We ran PBEsol on HSE06 bands + SOC on BaAlSiH (P3m1) and found that its electron mobility at 300 K (along c) is 45.48 cm²/(V s), its hole mobility at 300 K (mean over directions) is 105.3 cm²/(V s), its hole mobility at 300 K (in the basal plane) is 123.3 cm²/(V s) and its hole mobility at 300 K (along c) is 69.19 cm²/(V s). When cristobalite-type BPO4 (I-4) (at 8 GPa) is calculated with PBEsol on HSE06 bands + SOC (remark: doubtful), the electron mobility at 300 K (along c) is 215.6 cm²/(V s).